Crystal	Symmetry	System	Functional	Result
Ba<sub>2</sub>BiO<sub>4</sub>	I4/mmm	-	r2SCAN meta-GGA	minimum bismuth–oxygen bond distance d<sub>min</sub> 2.18 Å; minimum barium–oxygen bond distance d<sub>min</sub> 2.52 Å
Cu<sub>4</sub>CrSe<sub>4</sub>	I-42m	at 300 K	r2SCAN meta-GGA	50% quantile of the κ<sub>L</sub>-weighted phonon frequency distribution for a 100 nm grain size 37 1/cm; 90% quantile of the κ<sub>L</sub>-weighted phonon frequency distribution for a 100 nm grain size 76 1/cm
Pr<sub>2</sub>O<sub>2</sub>(CN<sub>2</sub>)	P-3m1	at 300 K	r2SCAN meta-GGA	a-axis κ<sub>ph</sub> within one 100 nm crystallite 7.7 W m-1 K-1; b-axis lattice thermal conductivity of a single 100 nm grain 7.7 W m-1 K-1; phonon thermal conductivity in the c direction inside one 100 nm grain 3.5 W m-1 K-1
cadmium sulphide (CdS)	R3m	-	r²SCAN with spin–orbit coupling	undoped electrical conductivity over relaxation time along the a axis at 900 K 0.00028 ×10¹⁸ per Ω m s; undoped electrical conductivity over relaxation time along the c axis at 900 K 0.00029 ×10¹⁸ per Ω m s
LiH<sub>3</sub>As<sub>2</sub>O<sub>7</sub>	C2/m	-	r2SCAN meta-GGA	specific isochoric heat capacity c<sub>v</sub> at T = 298 K 0.702 J/g·K
Ba<sub>2</sub>Sr<sub>3</sub>CaS<sub>6</sub>	C2/m	-	r²SCAN and r²SCAN+rVV10	ion-clamped dielectric constant 4.41; ionic permittivity 7.71; refractive index (RI) 2.10; optical anisotropy Δn 0.002; optical reflectivity at photon energies below E<sub>g</sub> 0.126; electronic polarizability 43.2 Å³ per formula unit
thulium oxyiodide (TmOI)	P4/nmm	-	r²SCAN+rVV10	average phonon frequency of the Tm atoms 132 1/cm; average phonon frequency of the O atoms 460 1/cm; average phonon frequency of the I atoms 83 1/cm
BaSrCr2O8	R-3	-	r2SCAN meta-GGA	frequency of the strongest IR mode 906 1/cm; integrated molar absorption coefficient of the strongest IR band 3465 km/mol; total IR intensity 5658 km/mol; max. polar LO freq. 984 1/cm